DFT results

INT3 species formed when aqueous HF2⁻ cleaves the Sc-O bond of the Sc2O3 cluster model Sc(OH)F(H2O)-OSc(OH)2(H2O), 3 further explicit waters, etchant at 1 mol/L, a path on which the metal first binds the new group; at this point: with the bond whole and a new group other than water on the metal by B3LYP-D4/C-PCM -> Sc-O distance (bond to the leaving group) 2.339 Å
diamond cubic Si (Fd-3m), Pt on Si's site next to Te on Si's site, net spin 0 μB at charge +2 and 1 μB at charge +1 by DD-r2SCAN -> mass-weighted displacement ΔQ between the charge states (+2/+1) 1.93 amu^½ Å, largest displacement of an atom between the charge states (+2/+1) 0.10 Å